[GGA-PBEsol] a single Mo adatom on Cu(100) with In in a quarter of its top layer (remark: not checked against measurements; the adatom is metastable, as it's lower once it enters or rearranges the surface; the adatom is partly embedded, or the surface buckles under it; functionals disagree on its spin; the added element's arrangement is assumed): hopping barrier along the easiest diffusion direction = 0.501 eV, exchange-mechanism migration barrier of the adatom at the surface = 0.188 eV